DFT results

MnFe5PtCo [Amm2] was studied in WC, where its near-Fermi-level density of states (DOS, window half-width ≈ 0.2 eV) equals 0.852 states/eV per atom, its spin polarisation of the electronic states near the Fermi level equals 11.87 % and its largest local spin magnetic moment μ_spin equals 2.703 μ_B.

Within DFT (PBEsol), Cs2CoSeSF [Cm] (-1% uniaxial strain along [11-20]) (remark: doubtful: it relaxed to a cell whose proportions differ from the given one's by over 8%) is found to have a mh* (harmonic average over directions) of 2.599 m_e, a strain energy of 0.492 meV/atom and an applied uniaxial stress (σ > 0 for tension) of -0.727 GPa.

Nb3Co2NiSi3 [P3m1] (+2% uniaxial strain along [0001], other dimensions held) was studied in DFT-LDA, where its near-Fermi-level density of states (DOS, window half-width ≈ 0.2 eV) equals 0.419 states/eV per atom.

GdSbO4 [I4_1/a] was studied in HSE12, where its CBM effective mass equals 0.41 m_e.